Crystal & Symmetry & Functional & Remark & Result \\
\hline
AlMo$_2$Ti & F$\bar{4}$3m & r2SCAN & - & elastic constant C$_{11}$ 211 GPa; elastic constant C$_{12}$ 184 GPa; elastic constant C$_{44}$ 97.3 GPa \\
O$_9$Pa$_3$Pu$_2$ & I$\bar{4}$m2 & HSE06 & - & calculated band gap in one spin channel 5.24 eV \\
Sr2MgRh4Ga3 & P-4m2 & r2SCAN & - & elastic constant C$_{11}$ 148 GPa; elastic constant C$_{12}$ 59.7 GPa; elastic constant C$_{13}$ 80.8 GPa; elastic constant C$_{33}$ 135 GPa; elastic constant C$_{44}$ 36.8 GPa; elastic constant C$_{66}$ 41.9 GPa \\
SrEuGe2N4 & I-4 & r2SCAN & - & site-projected magnetic moment of Eu 6.74 μB \\
Cu$_2$KP$_2$Rb$_3$ & Pm & r²SCAN+SOC & - & r2SCAN+SOC band gap 1.29 eV \\
CuLu$_3$O$_6$ & P$\bar{1}$ & HSE06 & - & calculated bandgap 1.9 eV \\
strontium fluorotitanate & R$\bar{3}$m & r2SCAN & - & shear modulus of elasticity 23.8 GPa; Young modulus 63.9 GPa; Poisson's ratio ν 0.34; mass density 4.01 g/cm3; bulk modulus (K) 67.6 GPa; universal anisotropy factor A$_U$ 0.89 \\
HfTiAl6 & P4/mmm & r2SCAN & - & formation energy from the elements -0.4 eV/atom \\
NiO$_6$PtTe & P4$_2$nm & r²SCAN+U & - & CBM effective mass 0.61 m0 \\
CCrV & Fdd2 & r2SCAN & - & bulk modulus K 185 GPa \\
Mn$_2$Se$_4$Ta & P$\bar{1}$ & r2SCAN & - & resistivity–mean free path product along the worst axis 625 ×10⁻¹⁶ Ω m²; spin polarisation of the current 100 % \\
KAu(IO3)4 & C2 & r2SCAN & - & principal EFG component V$_{zz}$ at the K site -1.45 ×10²¹ V/m²; EFG asymmetry parameter η at the K site 0.65; K quadrupolar coupling constant C$_Q$ (absolute value) 2.11 MHz; highest nuclear quadrupole resonance frequency of potassium 1.13 MHz \\
C$_9$H$_{17}$NO$_3$ & P$\bar{1}$ & r²SCAN+rVV10 & - & electron effective mass at 9° from [11$\bar{1}$] 3.1 m0; electron effective mass at 19° from [1$\bar{1}$1] 3.8 m0; electron effective mass at 10° from [011] 22 m0 \\
Ag$_4$LaZn & F$\bar{4}$3m & r2SCAN & metallic, and in good metals electrons carry most of the heat & bulk-to-shear modulus ratio 3.43; longitudinal sound velocity v$_L$ 3.65 km s⁻¹; speed of sound (transverse waves) 1.67 km s⁻¹; Debye velocity 1.88 km s⁻¹; θ$_D$ 205 K; glass limit of κ$_{lat}$ 0.52 W/mK \\
O$_5$RhScSr$_2$ & Cmc2$_1$ & r²SCAN shifted to the HSE06 gap & - & static refractive index n(0) 2.13; ε$_∞$ 4.56; index of refraction n for 589 nm light 2.21; long-wavelength birefringence 0.199; double refraction for 589 nm light 0.246; V-number 18 \\
NaO$_6$Si$_2$Tb & P2$_1$/c & r2SCAN & 4f levels left out & energy above the ground-state hull 0.0 meV atom⁻¹; mass density 4.15 g/cm3 \\
Ga$_2$Mg$_4$Y & Cmmm & r2SCAN & - & Y-4d N(E$_F$) per eV per Y atom 0.81; Ga-4s N(E$_F$) per eV per Ga atom 0.051; Ga-4p N(E$_F$) per eV per Ga atom 0.39 \\
GeS$_4$Se$_4$V$_4$ & F$\bar{4}$3m & r2SCAN & - & mass density 4.72 g/cm3 \\
Cu2ZrTe3 & P21/m & r²SCAN+rVV10 & - & principal EFG component V$_{zz}$ at the Zr site -1.46 ×10²¹ V/m²; EFG asymmetry parameter η at the Zr site 0.82; Zr quadrupolar coupling constant C$_Q$ (absolute value) 6.22 MHz; highest nuclear quadrupole resonance frequency of zirconium 1.69 MHz \\
GdPtGe2 & Immm, orthorhombic & r2SCAN & - & bulk modulus K 121 GPa \\
beta-triboron silicide & - & r²SCAN shifted to the HSE06 gap & - & static refractive index n(0) 3.10; ε$_∞$ 9.63; index of refraction n for 589 nm light 3.40; long-wavelength birefringence 0.486; double refraction for 589 nm light 0.701; optical absorption edge at 1 μm⁻¹ (direct transitions only) 2.66 eV \\
AmLiO$_6$Ti$_2$ & Pmc2$_1$ & r2SCAN & - & modulus of the Am atomic spin moment with SO coupling 5.17 μB \\
Cr$_2$Ni$_9$Ti & P4/mmm & r2SCAN & - & ε″ (interband, 3 eV) 21; ε″ (interband, 5 eV) 7.3 \\
CuF$_6$Re & P$\bar{1}$ & r2SCAN & - & Re quadrupolar coupling constant C$_Q$ (absolute value) 636 MHz; highest nuclear quadrupole resonance frequency of rhenium 188 MHz \\
Ca$_2$Ge$_3$Pd$_2$ & Cmcm & r2SCAN & - & mean atomic volume 20 Å³/atom \\
CrLa$_2$MnO$_6$ & P$\bar{1}$ & r²SCAN+U & - & per-atom electron population of the occupied Cr(3d) states 4.1; mean energy of the filled chromium 3d states measured from the valence band edge -2.52 eV; per-atom electron population of the occupied O(2p) states 4.9; mean energy of the filled oxygen 2p states measured from the valence band edge -3.42 eV \\
B$_2$PbS$_4$ & Cccm & r2SCAN & - & average Pb Bader charge 1.18 e; average B Bader charge 1.64 e; average S Bader charge -1.11 e \\
B$_4$ReY & Pbam & r2SCAN & - & per-atom electron population of the occupied Y(4d) states 2.0; occupied Y 4d band center relative to the Fermi level -4.29 eV; per-atom electron population of the occupied Re(5d) states 5.7; occupied Re 5d band center relative to the Fermi level -3.71 eV; per-atom electron population of the occupied B(2p) states 2.5; occupied B 2p band center relative to the Fermi level -5.06 eV \\
CaSn$_3$Te$_4$ & Cmmm & HSE06 & - & calculated bandgap 0.4 eV \\
TlEuMo2O8 & Pbcn & r2SCAN & - & band-gap shift per unit pressure -95.4 meV/GPa; calculated derivative of the band gap with respect to ln V 3.22 eV; calculated logarithmic volume derivative of the minimum direct bandgap 1.28 eV; log-log slope of magnetic moment versus volume -0.01; bulk modulus (K) 33.8 GPa \\
ClGaI & C2/m & r²SCAN+rVV10 shifted to the HSE06 gap & - & optical absorption edge at 1 μm⁻¹ (direct transitions only) 3.11 eV; calculated absorption onset energy minus bandgap 0.04 eV; optical absorption edge at 10 μm⁻¹ (direct transitions only) 3.97 eV; α$_{direct}$ at λ = 589 nm 0.00 per μm; ideal PCE at 0.5 μm absorber thickness (direct transitions only) 3.3 % \\
Au$_4$Ga$_4$Sn$_3$ & Immm & r2SCAN & - & DOS at the Fermi level 0.39 per eV per atom \\